Calculated properties

Ca-doped tetragonal (P42/nmc) HfO2 with Ca on 6.25% of cation sites and compensating vacancies on 3.12% of O sites, fully relaxed Hf30Ca2O62 supercell, one special quasi-random structure by DFT-HSE06 (remark: not checked against measurements; the tetragonal cell is distorted, and is tetragonal only on average) => ε∞ (mean) 4.32
gaseous GaMe(SMe)⁻, singlet, anion of: (methanethiolato)(methyl)gallium by ωB97X-D3(BJ) => net atomic charge of gallium in the Hirshfeld scheme -0.16 e, Hirshfeld charge of the methyl ligand -0.37 e, Hirshfeld charge on the methanethiolato ligand -0.47 e
bare Si(100) in the p(2×2) buckled-dimer reconstruction, Si atom (bonded to 3 H and N) of intact adsorbed SiH3(NEt2), surface coverage 0.85 nm⁻² by HSE06 ΔSCF on r2SCAN+rVV10 geometries (remark: its lab check passed, but had no case like this; at best metastable, as a reacted form is lower) => Si 2p3/2 BE (vs. E_vac of the adsorbate-free surface, one-point calibration to experiment) 106.28 eV, ΔEB(Si 2p3/2) relative to the substrate line 1.99 eV
zinc-blende GaP (space group F-43m), interstitial Mg, charge +2, no free-carrier scattering, 1e20 defects/cm³ by PBEsol (partly with r2SCAN force constants) + T-matrix and Boltzmann transport (remark: the same calculation in r2SCAN missed its lab check on dopants that give free carriers; the defect's scattering is probably a little low) => κph at 300 K for a 20 nm phonon-boundary scattering length 6.01 W m-1 K-1, κph at 300 K for a 100 nm phonon-boundary scattering length 13.1 W m-1 K-1, κph at 300 K for a 1000 nm phonon-boundary scattering length 29.9 W m-1 K-1
gaseous InMe(NH2)⁻, singlet, anion of: amido(methyl)indium by ωB97X-D3(BJ) (remark: a structure keeps a stray imaginary mode) => zero point energy (ZPE) 1.540 eV, highest vibrational frequency in the harmonic approximation 3638 cm^-1
Ru(acac) adsorbed on Ru(0001), acac: acetylacetonate by rev-vdW-DF2 => net charge of the adsorbed species by Bader analysis -0.19 e, change in work function due to adsorption of one adsorbate per 1.02 nm² -1.26 eV, highest harmonic vibrational frequency of the adsorbate 3110 cm^-1
clean Cu(111), ordered monolayer of the amine C8H19N (R-NH2 → RNH2*, R = octyl), surface density 5.21 molecules per nm², 2 in each cell by rev-vdW-DF2 (remark: not every molecule is bonded to the surface) => N_gauche in the tails 0 per cell, mean count of surface attachment bonds 0.5 per molecule, adsorbate–surface N–Cu bond length 2.14 Å
amorphous In-Ga oxide (In:Ga = 2:1), O atom (bonded to 2 In and 1 Ga; to 3 In and 1 Ga without the defect; 1.66 Å from the defect) at an O vacancy (charge +2; the missing O was bonded to 2 In and 1 Ga; nearest metals Ga at 1.8 Å, In at 2.5 Å, In at 2.6 Å, In at 2.9 Å and In at 3.4 Å) by LAK on r2SCAN geometries (remark: such values missed their lab check; a learned potential made the glass; includes a lasting rearrangement of the glass; the sign means little, as η is near 1) => ¹⁷O C_Q -3.94 MHz
atomic S adsorbed on bare Ge(100), with buckled dimers (p(2×2)), coverage 0.78 per nm² by HSE06-D3//r2SCAN+rVV10 (remark: the same calculation in r2SCAN+rVV10 missed its lab check) => E_slab+ads − E_slab − E_ads,free -4.01 eV
polar orthorhombic (Pca21) ZrO2 with Se on 6.25% of the anion sites, stress-free, Zr32O60Se4 cell by DFT-HSE06 (remark: not checked against measurements) => calculated band gap Eg (counting any defect levels) 3.23 eV
a-SiO2 (4.1 OH/nm²), bis(diethylamino)silane adsorbed on a full inhibitor layer of (dimethylamino)trimethylsilane (bound by SiMe3(NMe2) + H* → SiC3H9* + C2H7N; 2.8 per nm²), less one molecule per cell,, A = 1.45 nm² per cell by ωB97M-V//r2SCAN+rVV10 (remark: not checked against measurements; one patch of a glass that a learned potential made; the slab has a lower form) => adsorption energy of the intact molecule, negative when bound -0.82 eV
interstitially incorporated Ga in amorphous Si3N4, total charge +1, sample mean over the set of cells by DFT-r2SCAN (remark: a learned potential made the glass; an electronic state is unsure) => q_Bader(Ga) at the migration saddle 1.03 e, transition-state total magnetic moment for migration 0 Bohr magnetons, shortest interatomic distance to Ga at the migration transition state 1.89 Å, deformation energy of the glass at the diffusion transition state 5.05 eV